Simulation summary

Calculations on a surface Al atom (bonded to 4 N; 2.6 Å below the surface's top heavy atom; one of 6 alike) of AlN(10-10) with one OH adsorbed at each top-layer Al site and one H at each top-layer N site with r²SCAN ΔSCF on r²SCAN+rVV10 geometries (remark: its lab check passed, but had no case like this; the surface is metastable, as it has a lower form; its calibration, in a metal, may not carry over) yield a core-level Al 2p3/2 binding energy (from the vacuum level, calibrated to one measured line) of 78.54 eV. With PBE0-D3(BJ), we obtain for gaseous PMe2(SMe) a dipole moment of 0.68 D, a HOMO energy of -6.46 eV, a calculated HOMO-LUMO gap of 6.23 eV, a zero-point energy of 301.1 kJ/mol, a standard entropy at 298 K of 373 J/(mol K) and a harmonic wavenumber of the strongest infrared band of 967 cm-1. With HISS, we obtain for one F atom replacing one O atom in amorphous In-Ga-Zn oxide (In:Ga:Zn atomic ratio 3:1:1) (at an O site originally bonded to Zn at 1.96 Å, Zn at 2.06 Å, In at 2.08 Å, Zn at 2.14 Å, Fermi level at the conduction band minimum, against ½F2 and ½O2) (remark: a learned potential made the glass; not checked against measurements; one site in one model) a formation energy (charge +1) of -1.21 eV. Calculations on the aqueous conversion of [Cu(N2H4)(H2O)5]²⁺ (octahedral, doublet, ligand bound by 1 amine N) to [Cu(N2H4)(H2O)3]²⁺ (square planar, doublet, ligand bound by 1 amine N) (balanced by liquid water; ligand, in any protonation state: hydrazine) with PBE0-D3(BJ)/SMD//B3LYP-D4 with no outer waters (remark: not checked against measurements) yield a standard Gibbs energy change at 25 °C of 16.1 kJ/mol. Calculations on the first transition state in the aqueous cleavage of the Si-O bond of Si(OSi(OH)3)F2-OSi(OH)3 (a cluster model of SiO2) by OH⁻ (3 further explicit waters, etchant at 1 mol/L, associative path; at this point: Si-O forms and H transfer) with B3LYP-D4/C-PCM yield a Si-O distance (bond to the leaving group) of 1.641 Å, a magnitude of the imaginary frequency of 331 cm-1, a Si-O distance (forming bond) of 1.971 Å and an angle between the forming bond and the bond to the leaving group of 88 degrees. With DD-r²SCAN, we obtain for the Sc$_\text{Si}$ defect in low quartz (silicon(IV) oxide) (net spin 1 μB at charge 0 and 0 μB at charge -1) (remark: such barriers missed their lab check, and real ones can be far lower) a Marcus capture barrier (hole capture at charge -1) of 0.36 eV. With a collision-limit estimate on ωB97M(2)//PBE0-D3(BJ), we obtain for the gas-phase reaction AlMe2(SiH3) → AlMe2 + SiH3 (remark: not checked against measurements) a log10 of an upper bound on the high-pressure rate constant in s⁻¹ (200 °C) of -15.7, a log10 of an upper bound on the high-pressure rate constant in s⁻¹ (300 °C) of -10.0 and a log10 of an upper bound on the high-pressure rate constant in s⁻¹ (400 °C) of -6.1. Calculations on the aqueous cleavage of the Si-Si bond of Si(OH)2-Si on an edge of a ten-atom cage cut from silicon and capped with H, as on a (100) face (a cluster model of silicon) by HF2⁻ (3 further explicit waters, etchant at 1 mol/L, associative path) with r²SCAN-D4/SMD//B3LYP-D4 (remark: this method missed its lab check) yield a Gibbs energy of the product complex relative to the separated reactants (25 °C) of -81.1 kJ/mol. With HSE06 hybrid DFT, we obtain for interstitial H near the interface of amorphous ZrO2 on amorphous SiO2 (0.8 Å into the amorphous SiO2 from interface 1, bonded to 1 O at charge +1, bonded to 1 Zr at charge -1) (remark: one site in one model; the H stays a proton, with its electrons on the stack's own atoms) a net spin moment (charge state 0) of 1 μB, a length of the H atom's shortest bond, to O (charge state 0) of 0.972 Å, an intrinsic atomic orbital (IAO) charge of the H atom (charge state 0) of 0.39 e and a largest Hirshfeld spin of one atom, on Zr (charge state 0) of 0.41 μB. Calculations on the reaction SiCl3* + H* → SiCl2* + HCl(g) (elimination from an adsorbed fragment; the group's Cl leaves with the other site's H, and its Si atom bonds to that site) at neighbouring atoms of two dimers in one row (Ge-SiCl3 and Ge-H) on Si(001)-(2×1):H surface, apart from the reacting sites (2.36 nm² cell) with HSE06-D3(BJ)//r²SCAN+rVV10 with a CCSD(T) cluster correction (remark: not checked against measurements) yield a reaction energy (to the separated products) of 1.96 eV, a reaction energy (to the adsorbed products, before desorption) of 1.76 eV and a desorption energy of the gaseous product of 0.20 eV. Calculations on C2H2 adsorbed on Ru(10-11) with detailed balance with unit sticking on rev-vdW-DF2 (remark: this method missed its lab check on binding energies) yield a log10 of the desorption rate constant in s⁻¹ (200 °C) of -19.1, a log10 of the desorption rate constant in s⁻¹ (300 °C) of -12.9 and a log10 of the desorption rate constant in s⁻¹ (400 °C) of -8.5. Calculations on Cu_2 cluster on monolayer MoSe$_{2}$ (lowest form found, unreacted with the surface) with r²SCAN+rVV10 (remark: this method missed its lab check) yield a binding energy per atom against isolated adatoms (positive if bound) of 0.32 eV, an energy to detach one atom as an isolated adatom of 0.64 eV, an energy per atom relative to the bulk metal of 2.20 eV and a binding energy per atom against free atoms (positive if bound) of 1.94 eV. With RPBE, we obtain for F at the coherent interface of W(001) with TiN(001) (one solute atom per 0.80 nm², matched at 1:1 surface cells, rotated by 0°, TiN strained by 5.9% and 5.9%) (remark: not checked against measurements; an idealized interface, with no sites tried inside the TiN; a lower, rearranged form isn't counted) a segregation energy from a substitutional site in bulk W (negative if bound) (most stable site) of -1.83 eV. With r²SCAN+rVV10, we obtain for rutile TiO2 with 2 Al for Ti and 1 O vacancy in 12 formula units (lowest arrangement found, stress-free, space group Pm, the ideal rutile cell's axes a ≤ b) (remark: not checked against measurements; undoped rutile TiO2 comes out much too soft; includes local shifts around the defects) a mean polar displacement of Ti along a of 0.003 Å, a mean polar displacement of Ti along b of 0.003 Å and a mean polar displacement of Ti along c of 0.022 Å. With rev-vdW-DF2, we obtain for a SnS$_{2}$ monolayer on a polar CuInP$_{2}$Se$_{6}$ monolayer (√3×√3 on 1×1 cells, rotated by 30°, the polar layer strained to fit, the polar layer's dipole away from SnS2, which lies on its side without the Cu) (remark: not checked against measurements) a valence band offset (SnS2's edge minus the polar layer's) of -0.958 eV, a valence band edge of SnS2 relative to the vacuum below the polar layer of -6.432 eV, a conduction band offset (SnS2's edge minus the polar layer's) of -0.269 eV and a conduction band edge of SnS2 relative to the vacuum below the polar layer of -4.883 eV. With r²SCAN ΔSCF, we obtain for Ti on Si's site next to a vacancy of N in beta-Si3N4 [P63/m] (charge +1, on the N site with 3 Si at 1.73 Å, atom: Ti with 4 N at 1.86 to 2.76 Å, part of the defect) (remark: such values missed their lab check, which had only other elements) an initial-state part of the Ti 2p shift (relative to Ti on Si's site at charge 0) of 1.22 eV. Calculations on the reactant complex of the gas-phase reaction Hf(CH3O)(MeCp)2(CH3) + HOSiH2OSiH2OH → Hf(OSiH2OSiH2OH)(MeCp)2(CH3) + CH3OH (singlet; second reactant: a molecular model of a pair of neighbouring silanols; surface modeled: silica) with r²SCAN-D4//ωB97X-D3(BJ) (remark: not checked against measurements) yield an enthalpy at 298 K relative to the separated reactants of -57.2 kJ/mol. Calculations on polar orthorhombic ZrO$_{2}$ (space group 29) with cation-site Ga at 6.25% and compensating O vacancies on 1.56% of the O sublattice ((111) film at +3% biaxial strain, one quasi-random Zr30Ga2O63 cell) with r²SCAN+rVV10 (remark: the polar phase is strongly distorted) yield a density of 5.815 g/cm³ and an effective polar phonon frequency of 275 cm-1. With r²SCAN+rVV10, we obtain for polar orthorhombic Hf$_{0.5}$Zr$_{0.5}$O$_{2}$ (space group 29) with cation-site Dy at 6.25% and compensating O vacancies on 1.56% of the O sublattice (stress-free, one quasi-random Hf15Zr15Dy2O63 cell, uniform polarization reversal with the polar and spacer layers swapping roles) (remark: this method missed its lab check; real films switch at far lower fields) an intrinsic coercive field from the path's steepest slope (forward) of 10.5 MV/cm and an intrinsic coercive field from the path's steepest slope (backward) of 8.6 MV/cm. Calculations on gaseous AlH2Et (name: ethyldihydridoaluminium) with binary-encounter-Bethe (BEB) theory on Hartree-Fock orbitals with an ωB97M-V threshold (remark: not checked against measurements) yield an electron-impact ionization rate coefficient (Maxwellian electrons, kT = 2 eV) of 2.5e-16 m³/s, an electron-impact ionization rate coefficient (Maxwellian electrons, kT = 3 eV) of 2.1e-15 m³/s, an electron-impact ionization rate coefficient (Maxwellian electrons, kT = 5 eV) of 1.4e-14 m³/s and an electron-impact ionization rate coefficient (Maxwellian electrons, kT = 10 eV) of 7.2e-14 m³/s. Calculations on the CpNiNO/Al(CH$_{3}$)$_{3}$ thermal ALD process for NiAl on Al/Ni-terminated NiAl(110) (doses: 10 Pa for 2 s then 100 Pa for 10 s, with 5 s purges) with a mean-field microkinetic model on RPBE//rev-vdW-DF2 (worse than guessing on published processes) (remark: this model missed its lab check; the model has no sink for the precursor's carbon, so any that stays limits growth; no growth of NiAl, with solid C favoured; that may be false, as this functional puts deposition too far uphill; not yet steady) yield a net Al growth per cycle (300 °C) of 0.023 atoms/nm² and a net Ni growth per cycle (300 °C) of 0.00 atoms/nm². With DD-PBE0 on HSE06 geometries, we obtain for Ge$_\text{Si}$–Cr$_\text{i}$ in diamond cubic elemental silicon [Fd-3m, cubic] (charge +1, spin 5/2, about C2v symmetry, nucleus: Si with 4 Si at 2.33 to 2.35 Å, 4.8 Å from the atom with the most spin, mean of 2 alike) (remark: the isotropic part lacks core polarization) an isotropic ²⁹Si hyperfine coupling a of -3.44 MHz and an axial ²⁹Si hyperfine coupling b (A∥ = a + 2b) of -0.30 MHz. Calculations on β-Sr$_{2}$GeN$_{2}$ (r2SCAN structure, axes a < b < c) with HSE06 + Boltzmann transport with a constant mean free path (remark: the same calculation in r2SCAN missed its lab check; its Fermi surface is small, so slight doping could change this greatly; this method found a gap on its coarse mesh, which may be false; the mean Hall coefficient's sign depends on the scattering that is assumed; so anisotropic that a polycrystal's value can lie far from the mean) yield an apparent carrier density from the size of the mean Hall coefficient at 295 K of 0.0645 ×10²² cm⁻³ and a Hall mobility at 295 K per nm of mean free path of 1.44 cm²/(V s). With PBE0-D3(BJ)//ωB97X-D3(BJ), we obtain for gaseous Zr(NCO)4 (name: tetrakis(isocyanato)zirconium) (remark: not checked against measurements) a vertical ionization energy of 10.57 eV, an adiabatic ionization energy of 10.42 eV, a vertical electron affinity of 1.23 eV, an adiabatic electron affinity of 1.68 eV and an anion vertical detachment energy of 2.53 eV. With DFT (PBEsol), we obtain for the band of the O-H stretch of hydrogen-bonded OH bonded to two Hf (one mode per cell) at the reacting site after the step O-H* + SiMe3(NMe2) → O-SiMe3* + HNMe2 on hydroxylated m-HfO$_{2}$(-111) (2.3 terminal OH and 2.3 μ-OH per nm²) (1.3 nm² cell) (remark: such values missed their lab check in r2SCAN+rVV10; the product may have lower forms) a harmonic wavenumber of 2844 cm-1. With r²SCAN-D4/SMD//B3LYP-D4 with no outer waters, we obtain for the aqueous conversion of [Ce(NH3)(OH)(H2O)6]²⁺ (distorted square antiprismatic, doublet) to [Ce(NH3)(OH)(H2O)5]²⁺ (pentagonal bipyramidal, doublet) (balanced by liquid water) (remark: not checked against measurements; Ce's f orbital was held fixed, which can move it by several kJ/mol) a standard Gibbs energy change at 25 °C of 4.1 kJ/mol. With r²SCAN-D4//ωB97X-D3(BJ), we obtain for the gas-phase conversion of Al(CH$_{3}$)$_{2}$Cl to Al(CH$_{3}$)ClI via protonolysis by HI with release of CH$_{4}$ (remark: the same calculation in ωB97M-V missed its lab check on activation energies) an activation enthalpy at 298 K (from separated reactants, singlet path) of -6.4 kJ/mol. Calculations on Al/Ta co-substituted anatase TiO$_{2}$ with 4 Al and 4 Ta on the Ti sublattice per 8 f.u. (lowest arrangement found, stress-free, space group P2/c, the ideal anatase cell's axes a ≤ b) with DFT-LDA (remark: the same calculation in PBEsol on the r2SCAN+rVV10 structure missed its lab check) yield an optical permittivity along a of 4.05, an optical permittivity along b of 4.05 and an optical permittivity along c of 4.18. Calculations on the gas-phase dissociative ionization e⁻ + ZnCl(OEt) → ZnCl⁺ + OEt + 2 e⁻ with ωB97M-V//ωB97X-D3(BJ) (remark: not checked against measurements; a structure keeps a stray imaginary mode) yield a thermochemical threshold energy at 0 K of 12.33 eV. With ωB97M-V//ωB97X-D3(BJ), we obtain for the gas-phase dissociation TaHCl⁻ → TaCl + H⁻ (remark: not checked against measurements; includes a large, rough spin-orbit shift; a ground state's spin is unsure) a dissociation energy at 0 K of 3.48 eV. Calculations on a Ga atom (bonded to 4 O; 3.36 Å from the defect) at an O vacancy holding two H (charge 0; as two H on metals; the missing O was bonded to 3 In and 1 Ga; nearest metals Ga at 1.7 Å, In at 2.1 Å, In at 2.3 Å, In at 2.6 Å and Zn at 3.4 Å) in InGaZnO$_{4}$ (amorphous) with HSE06 on r²SCAN geometries (remark: such values missed their lab check; a learned potential made the glass) yield a quadrupole coupling C_Q of ⁷¹Ga of 17.0 MHz. With r²SCAN ΔSCF on r²SCAN+rVV10 geometries, we obtain for a P atom (bonded to 3 H, and to Al of the surface) of intact adsorbed PH3 on clean Al(111) (coverage 0.91 per nm²) (remark: not checked against measurements) a core-level P 2p3/2 binding-energy shift (relative to P bonded to 3 H in gaseous PH3, after adding the adsorbate-free surface's work function) of -1.58 eV, an initial-state part of the P 2p3/2 shift (relative to P bonded to 3 H in gaseous PH3, after adding the adsorbate-free surface's work function) of 1.65 eV and a final-state (screening) part of the P 2p3/2 shift (relative to P bonded to 3 H in gaseous PH3, after adding the adsorbate-free surface's work function) of -3.23 eV.